LaOs2Ga2C [P4/mmm, No. 123] by r2SCAN meta-GGA → computed band gap 0.00 eV
Cd4IBr7 [Pm] by HSE06+D3 → energy of mixing from CdBr2 and CdI2 in the R-3m structure 4.015 meV/atom
Ca6Pd5Ag [Cmmm, No. 65] by DFT (PBEsol) → density of states within about 0.4 eV of the Fermi level 0.344 states/eV per atom, shear modulus (Hill average) 24.04 GPa, Young's modulus (Hill average) 63.59 GPa, Poisson's ratio (Hill average) 0.322, longitudinal speed of sound in a polycrystal 4.010 km/s, transverse speed of sound in a polycrystal 2.053 km/s
Ca2AuGa [Fm-3m, No. 225] by DFT (PBEsol) → density of states within about 0.4 eV of the Fermi level 0.571 states/eV per atom